Q: What does r2SCAN+rVV10 give for monoclinic Ir₂Y₆Te₃Se [C2/m]?
A: The resistivity–mean free path product along the worst axis is 83.7 ×10⁻¹⁶ Ω m².

Task: estimate the r²SCAN result for monoclinic UCdPb₂O₆ [P2₁/c].
Answer: elastic stiffness C11 120 GPa, elastic stiffness C12 47.4 GPa, elastic stiffness C13 40.6 GPa, elastic stiffness C22 106 GPa, elastic stiffness C23 47.8 GPa and elastic stiffness C33 88.9 GPa

Task: estimate the r²SCAN result for ye'elimite (Ca₄Al₆O₁₆S) [I4̄3m].
Answer: electronic band gap at the r2SCAN level without SOC 5.41 eV

Task: estimate the r2SCAN+rVV10 result for tetragonal BiIn₂La [P4/mmm].
Answer: calculated Eg 0.0 eV